Simulation summary

According to r2SCAN+rVV10, ZrSbS₄ (C2/m) has an E_exfol of 16.6 meV Å⁻², an E_exf of 66 meV/atom, a Fermi-level DOS of the isolated layer of 0.32 per eV per atom, a work function of the layer of 5.99 eV and a layer height h from lowest to highest nucleus of 2.93 Å.